Calculated properties

DFT (LDA) run on orthorhombic TiBrCl [No. 74] (remark: doubtful: it includes the strain energy of another functional's geometry) finished: energy per atom referenced to the P4/nmm atomic arrangement = -0.740 meV per atom